Calculated properties

* Sr2ScVO6 (space group I4/m): CHGNet 0.3.0 (machine-learned potential) elastic tensor component C44 69.61 GPa, Poisson's ratio (Hill) 0.294, longitudinal sound velocity vl (polycrystalline) 6.953 km/s, shear sound speed (polycrystalline) 3.758 km/s, elastic-constant Debye temperature TD 536.4 K
* HfSn3O8 (space group Pmmm), V substituting for Sn (site 2 of 3), 1 in 6: DFT (PBEsol) energy of substitution -1.35 eV
* VNiSi (vanadium nickel silicide) (space group F-43m, No. 216): DFT (PBE) volume per atom 13.7 Å³/atom
* δ′-NbN (space group P63/mmc), (10-10) surface, 7.8 Å film: DFT (PBEsol) E_vac − EF 3.59 eV [measured: NbN (phase not stated): work function 3.92 eV]
* GeSe2 (space group Pa-3), (110) surface, 9.6 Å film: DFT (r2SCAN) E_vac − E_CBM 4.01 eV
* FeCoB (space group Fmmm), (110) surface, 7.1 Å film: DFT (r2SCAN) magnetic moment 1.24 μB/atom
* Ba2WTeO8 (space group I-4, No. 82): DFT (PBE) (remark: doubtful) Te–neighbour distance averaged over the 4 closest atoms 1.835 Å
* tetragonal SrC2 (space group I4/mmm), (110) surface, 5.8 Å film: DFT (PBE) surface energy per unit area 0.33 J m-2